DFT results

We ran GGA-PBEsol on the neutral V_Ir defect (5-fold site) in AgGa4Ir3La2 (space group #115) (cell size N_atoms = 30) and found that its density of states within about 0.4 eV of the Fermi level is 0.667 states/eV per atom.
We ran r²SCAN on AlFe2W (space group #123) and found that its density of states within about 0.4 eV of the Fermi level is 0.806 states/eV per atom.
We ran r²SCAN on Co2Si2V (space group #139) and found that its density of states within about 0.4 eV of the Fermi level is 0.691 states/eV per atom.
When a neutral Ti vacancy in TiRh7 (space group Fm-3m) (32-atom cell) is calculated with TASK, the density of states within about 0.4 eV of the Fermi level is 0.965 states/eV per atom.